Computed values

Crystal, Case, Theory, Remark, Result
amorphous In-Ga-O with In:Ga = 2:1, "In atom (bonded to 5 O and 1 H; to 6 O without the defect; 1.97 Å from the defect) at an O vacancy holding one H (charge +1; as H on metal; the missing O was bonded to 4 In; nearest metals In at 2.2 Å, In at 2.2 Å, In at 2.5 Å, In at 2.6 Å and Ga at 3.6 Å)", LAK on r²SCAN geometries, "such values missed their lab check, which had only other elements; a learned potential made the glass", quadrupole coupling C_Q of ¹¹⁵In -95 MHz
amorphous In-Zn-O with In:Zn = 5:1, "In atom (bonded to 5 O; 3.92 Å from the defect) at interstitial H (charge -1; as a hydroxyl; nearest metals In at 2.5 Å, In at 2.5 Å, In at 2.6 Å, In at 2.9 Å and In at 2.9 Å)", HSE06 on r²SCAN geometries, "such values missed their lab check, which had only other elements; a learned potential made the glass; the structure isn't a minimum in HSE06; it may ionize in a larger cell; metals trap two of the electrons, and in HSE06 such forms are almost never as stable as charge +1; includes a lasting rearrangement of the glass", quadrupole coupling C_Q of ¹¹⁵In 169 MHz
amorphous oxide with a metal composition of In:Ga:Zn = 5:1:6, "In atom (bonded to 5 O; 3.56 Å from the defect) at an O vacancy with one H 2.0 Å away (charge -1; as H on metal; the missing O was bonded to 1 In, 1 Ga and 1 Zn; the metals nearest to the vacant site are Zn at 1.6 Å, Ga at 1.7 Å, In at 2.3 Å, Zn at 3.4 Å and In at 3.4 Å)", LAK on r²SCAN geometries, "such values missed their lab check, which had only other elements; a learned potential made the glass; it may ionize in a larger cell; metals trap two of the electrons, and in HSE06 such forms are almost never as stable as charge +1", quadrupole coupling C_Q of ¹¹⁵In 147 MHz
amorphous oxide with a metal composition of In:Ga:Zn = 1:1:4, "In atom (with a share of the trapped electrons; neighbours O at 2.07, 2.11 and 2.19 Å; nearest metal In at 2.75 Å; 4.09 Å from the defect) at interstitial H (charge -1; as a hydroxyl; nearest metals Zn at 2.5 Å, In at 2.6 Å, Zn at 2.9 Å, In at 2.9 Å and Zn at 3.4 Å)", r²SCAN, "such values missed their lab check, which had only other elements; a learned potential made the glass; metals trap two of the electrons, and in HSE06 such forms are almost never as stable as charge +1; includes a lasting rearrangement of the glass", quadrupole coupling C_Q of ¹¹⁵In 239 MHz; field-gradient asymmetry η 0.77